Calculated properties

gallium arsenide (GaAs), (110) surface plane, slab thickness = 16.3 Å; GGA-PBE; computed min. direct gap: 0.714 eV [lab value: bulk GaAs (zincblende, F-43m): band gap 1.4 eV]
nickel (Ni), (311) surface plane, slab thickness = 14.5 Å; DFT-LDA; average nearest-neighbor distance ⟨dNN⟩: 2.383 Å; geometric slab thickness excluding atomic radii: 13.19 Å; shortest nearest-neighbor distance: 2.343 Å
trigonal Zn₂PI (#156); DFT-LDA; volume: 24.4 Å³ per atom
orthorhombic TiTaGe₂Si₂ (110) surface (#22), slab thickness = 6.3 Å; PET-MAD-S 1.6 (machine-learned potential); surface energy: 1.80 J/m²
rhombohedral YInTeSe (112̄0) surface (#160), slab thickness = 6.3 Å; AM05; E_vac − E_CBM: 2.99 eV
monoclinic yttrium bromide (YBr₃) (#12), two-dimensional crystal, 1 monolayer; PBE+D3(BJ); average nearest-neighbor distance ⟨dNN⟩: 2.797 Å; distance between the outermost atomic planes: 3.209 Å; cell length a: 7.064 Å
α-quartz germanium dioxide (0001) surface (#152), slab thickness = 9.6 Å; GGA-PBE; surface energy: 0.48 J/m²
trigonal Co₃NiAg₄Cu₈ (#156); r²SCAN; volume: 13.0 Å³ per atom